Calculated properties

Task: estimate the r²SCAN+rVV10 result for MeOH adsorbed on amorphous SiO2 with 4.1 Si-CH3 per nm² (adsorbed without dissociation, 0.69/nm²) (remark: one small patch, and a learned potential made the glass).
Answer: shortest O-H···O hydrogen bond length, from the adsorbate's H to the acceptor 2.10 angstrom, maximum adsorption-induced C–H bond length change 0.011 angstrom, maximum adsorption-induced O–H bond length change 0.004 angstrom and maximum adsorption-induced C–O bond length change -0.003 angstrom

Task: estimate the r²SCAN+rVV10 result for iPrNH2 adsorbed on hydroxylated α-Al2O3(0001), with 15.3 bridging OH per nm² (adsorbed without dissociation, 0.73/nm²).
Answer: minimum H-bond length, surface O-H···N (H···acceptor distance) 1.91 angstrom